Task: estimate the r2SCAN+rVV10 result for (2×1)-reconstructed Ge(100) carrying one H on every dimer atom and 0.8 adsorbed HF/nm² (A = 1.28 nm² per surface cell) (remark: a rebuilt layer, which a real surface needn't reach; from a provisional projection).
Answer: ICOHP_avg,before of retained Ge–Ge back bonds for surface Ge that ends up bonded to 1 added F -5.07 eV and average back-bond ICOHP to Ge after surface modification (unbroken bonds, surface Ge with 1 added F) -5.14 eV

Q: What does r2SCAN+rVV10 give for initially bare Si0.5Ge0.5(100), with buckled dimers (p(2×2)), after adsorbing 6.5 HF per nm² (1.23 nm² cell) (remark: a rebuilt layer, which a real surface needn't reach; from a provisional projection; one random arrangement of the alloy)?
A: The ICOHP before modification, averaged over the intact back bonds between Ge and lifted surface Si bound to 3 added F is -5.12 eV and the mean ICOHP of unbroken Si–Ge backbonds after surface modification (lifted surface Si bound to 3 added F) is -6.30 eV.